Calculated properties

HSE06@PBE predicts that O₄SiSn [P2] has a calculated band gap of 4.52 eV. DFT-PBE gives AsIn₅P₄ [Imm2] a bulk modulus of 57 GPa. Experiment gives AlSb (sphalerite, F-43m) a Debye temperature of 295 K (300 K). DFT-PBE gives wurtzite AlSb [P63mc] an elastic Debye temperature of 280.2 K. DFT-PBEsol predicts that CuNa₃O₂ [Ibam] ((001) in-plane biaxial strain of -2.4%, no out-of-plane cell relaxation) has an energy relative to the unstrained cell of 8.456 meV/atom and a mean in-plane stress, positive in tension of -3.920 GPa.